{"formula": "CuNa2As", "sg": "Cmcm", "xc": "r2SCAN+rVV10", "static dielectric constant": 14.7}
{"formula": "NaGeBr3", "sg": "R3c", "xc": "PBEsol", "static dielectric constant": 20.4}
{"formula": "NaNdO2", "sg": "I41/amd", "xc": "r2SCAN", "static dielectric constant": 18.7}
{"formula": "SnC2O4", "sg": "C2/c", "xc": "r2SCAN+rVV10", "static dielectric constant": 9.7}